DFT results

crystal  space group  measured  method  heat of formation [eV per atom]
ZrTiAg  P4/nmm  -  DFT-r2SCAN  -0.06
CaMoO4  I41/amd  CaMoO4 (I41/a): formation enthalpy = -1546.8 kJ/mol (298 K)  r²SCAN+rVV10  -2.73
Nb4WSe10  R3m  -  r²SCAN+rVV10  -0.92
YNbB4  P6/mmm  -  r²SCAN+rVV10  -0.82
K5AuCl4  C2/m  -  r²SCAN+rVV10  -1.85
Ti5Sb3  P63/mcm  -  DFT-r2SCAN  -0.54
K2ZnSb(SH)S3  P-1  -  DFT-r2SCAN  -0.92
hcp technetium  -  -  r²SCAN+rVV10  0.00
Hf2In  I4/mcm  -  DFT-r2SCAN  -0.11
Sn7MoO16  P-1  -  r²SCANh  -1.77
LiCd2InTe4  I-42m  -  HSE06+D3  -0.59
CaMgAu  Pnma  -  DFT-r2SCAN  -0.69
higher manganese silicide Mn4Si7  -  formation enthalpy = -308.5 kJ/mol (298 K)  DFT-r2SCAN  -0.24
Mn5Si3-type Y5Si3  -  -  DFT-r2SCAN  -0.79
Y3MoO6  R-3  -  r²SCAN+U  -3.47
barium tungsten oxide  P21/c  BaWO4 (I41/a): formation enthalpy = -402 kcal/mol (298 K)  r²SCAN+rVV10  -2.89